Computed values

Formula & Space group & System & Method & Result \\
\hline
MoRu10Co & #148 & substitutional Ir on the Co site, 1 in 4 & vdW-DF-cx & density of states N(E) averaged over approximately EF ± 0.4 eV 1.105 states/eV per atom \\
KBaSb & #216 & (110) face, 14.4 Å film & HSE06 hybrid DFT & computed Eg (direct) 1.408 eV \\